{"compound": "TiReS2Se2", "space_group": "P-6m2", "system": "-2.25% biaxial strain in the (0001) plane, other dimensions held", "method": "PBE+D3(BJ)", "remark": "doubtful", "net moment [μB per atom]": 0.04}
{"compound": "SnPtS4", "space_group": "C2/m", "system": "+3% (001) biaxial strain", "method": "PBE+D3(BJ)", "remark": "without LO-TO splitting", "top optical phonon [cm⁻¹]": 328}
{"compound": "half-Heusler TaFeSb", "method": "WC", "bulk modulus [GPa]": 195}
{"compound": "Li4YNbN4", "space_group": "P2/m", "method": "DFT-PBE", "remark": "doubtful", "mean electron mass [electron masses]": 0.60}